Computed values

| compound | space group | system | method | remark | result |
|---|---|---|---|---|---|
| rhombohedral BaTiO3 | - | Ga substitutional on Ti | DD-RSH-CAM | the carriers may be the host's own; a charge may not be stable; this method missed its lab check | highest stable charge q 1 e |
| hexagonal BN | - | Y substitutional on B | r2SCAN+rVV10 with HSE06 band edges | - | highest stable charge q 1 e; lowest stable charge state -1 e |
| zinc-blende InSb | No. 216 | Zr substitutional on In | DD-RSH-CAM | this method missed its lab check | highest stable charge q 1 e; lowest stable charge state 0.00 e |
| YAG (Y3Al5O12) | No. 230 | As substitutional on Al, substitutional site 16a, coordination number 6 with O ligands, mean bond length at the site 1.92 Å | HSE06 | a further charge may be stable | highest stable charge q 2 e; lowest stable charge state 0.00 e |